Calculated properties

## bare W(110), reaction Ru(EtCp)2 → C14H17Ru* + H* (by C-H scission; Ru(EtCp)2 = bis(ethylcyclopentadienyl)ruthenium) at a full inhibitor layer of acetylacetone (enol) (bound by Hacac → C5H7O2* + ½ H2; 2.7 per nm²), 1.48 nm² cell
r²SCAN+rVV10 results
remark: not checked against measurements; an unconfirmed saddle
transition-state energy (relative to the separated reactants): 1.23 eV
activation barrier (from the adsorbed state): 2.03 eV
shift of the transition-state energy by the inhibitor (inhibited less uninhibited surface, each at its best site): 5.26 eV

## OH-terminated amorphous SiO2 (4.1 OH nm⁻²), reaction O-[C4H12NSi]* + Hf(NO3)4 → O-Hf(NO3)3* + [C4H12NSi]NO3 at a full inhibitor layer of bis(dimethylamino)dimethylsilane (bound by SiMe2(NMe2)2 + H* → SiC4H12N* + C2H7N; 2.1 per nm²), 1.45 nm² surface unit cell
rev-vdW-DF2//r²SCAN+rVV10 results
remark: not checked against measurements; one patch of a glass that a learned potential made; the slab has a lower form
transition-state energy (relative to the separated reactants): 1.99 eV
activation barrier (from the adsorbed state): 2.44 eV
reaction energy (from the separated reactants to the adsorbed products): 0.47 eV
reaction energy (from the separated reactants to the separated products): 0.52 eV

## β-Si3N4(0001) with 6.0 OH and 6.0 NH per nm², reaction [C4H12NSi]* + Ru(tmm)(CO)3 → [C4H12NSi]Ru(tmm)(CO)2* + CO (Ru(tmm)(CO)3 = tricarbonyl(trimethylenemethane)ruthenium) at a full inhibitor layer of bis(dimethylamino)dimethylsilane (bound by SiMe2(NMe2)2 + H* → SiC4H12N* + C2H7N; 2.0 per nm²), 1.50 nm² cell
rev-vdW-DF2//r²SCAN+rVV10 results
remark: not checked against measurements; an unconfirmed saddle; the slab has a lower form
transition-state energy (relative to the separated reactants): 1.52 eV
activation barrier (from the adsorbed state): 1.87 eV

## OH-terminated amorphous Al2O3 (7.2 OH nm⁻²), reaction O-H* + SiH4 → O-SiH3* + H2, 1.11 nm² surface unit cell
optB88-vdW//r²SCAN+rVV10 results
remark: r2SCAN+rVV10 missed its lab check on barriers; a higher saddle may lie on the way; an unconfirmed saddle; one patch of a glass that a learned potential made; other bonds change too; the slab has a lower form
transition-state energy (relative to the separated reactants): 0.34 eV